Calculated properties

When the Al-H pair (Al_Ti–H_i) in rutile TiO2 (charge -1, spin 1/2, about C1 symmetry, nucleus: H with 1 O at 0.98 Å, part of the defect, 5.56 Å from the atom with the most spin) is calculated with DD-PBE0 on HSE06 geometries, the ¹H isotropic hyperfine coupling constant is 0.00 MHz, the T(¹H) (A∥ = A_iso + 2T) is 0.35 MHz and the Voronoi spin population of the atom is 0.000 electrons.
When the In-H pair (In_Hf–H_i) in baddeleyite-type HfO2 (charge -1, spin 1/2, about C1 symmetry, nucleus: H with 1 O at 0.98 Å and 1 Hf at 2.38 Å, part of the defect, 2.38 Å from the atom with the most spin) is calculated with r2SCAN on HSE06 geometries (remark: this charge is never the stable one), the ¹H isotropic hyperfine coupling constant is 8.02 MHz, the T(¹H) (A∥ = A_iso + 2T) is 1.84 MHz and the Voronoi spin population of the atom is 0.011 electrons.
We ran r2SCAN on HSE06 geometries on the Ta-H pair (Ta_Zr–H_i) in monoclinic ZrO2 in P21/c, no. 14 (charge +1, spin 1/2, about C1 symmetry, nucleus: H with 1 O at 0.98 Å and 1 Ta at 2.36 Å, part of the defect, 2.36 Å from the atom with the most spin) (remark: this charge is never the stable one) and found that its ¹H isotropic hyperfine coupling constant is 20.3 MHz, its T(¹H) (A∥ = A_iso + 2T) is 4.23 MHz and its Voronoi spin population of the atom is 0.020 electrons.
When the F-H pair (F_O–H_i) in hexagonal GeO2 (charge +1, spin 1/2, about C1 symmetry, nucleus: H with 1 O at 0.99 Å, part of the defect, 2.47 Å from the atom with the most spin) is calculated with DFT-HSE06 (remark: this charge is never the stable one), the ¹H isotropic hyperfine coupling constant is 9.12 MHz, the T(¹H) (A∥ = A_iso + 2T) is 4.35 MHz, the Voronoi spin population of the atom is 0.009 electrons, the net s-electron spin within the atom's projector augmented-wave sphere is 0.002 electrons and the p-orbital spin population in the atom's PAW sphere is 0.001 electrons.